compound & system & functional & remark & bond dissociation energy at 0 K [eV] \\
\hline
gas-phase dissociation Rh(dmae) → Rh + dmae & dmae: 2-dimethylaminoethoxo & CCSD(T)//ωB97X-D3(BJ) & not checked against measurements; a ground state's spin is unsure; an atom's spin-orbit lowering may be too small & 3.48 \\
dissociation of LaCl₃(CO) into LaCl₂(CO) and Cl in the gas phase & - & ωB97M-V//ωB97X-D3(BJ) & not checked against measurements & 4.99 \\
gas-phase dissociation YCl2(NMe2) → YCl2 + NMe2 & - & B2GP-PLYP-D3(BJ)//ωB97X-D3(BJ) & not checked against measurements & 3.79 \\
gas-phase dissociation Ru(MeCp)(NH2) → Ru(MeCp) + NH2 & - & CCSD(T)//ωB97X-D3(BJ) & not checked against measurements; some of this molecule's thresholds have a large triples correction & 4.16 \\